Calculated properties

With WC, we obtain for trigonal CrTi$_{2}$SiC$_{4}$ [P3m1] (on the lattice of WTi2SiC4) a net magnetic moment μ of 0.2 μB/atom.